At the HSE06 level, neutral interstitial Ag (Ag_{i}) in Ag2Al9Cu (space group P-3, trigonal) (vs. pure elements, 36 atoms/cell) (remark: doubtful: it includes the strain energy of another functional's geometry) shows a formation enthalpy of 1.15 eV. At the HSE06+D3(BJ) level, neutral interstitial Ti (Ti_{i}) in Pt4Se5Te5Ti (space group P3m1, trigonal) (vs. pure elements, 45 atoms/cell) (remark: doubtful: it includes the strain energy of another functional's geometry) shows a formation enthalpy of -1.88 eV.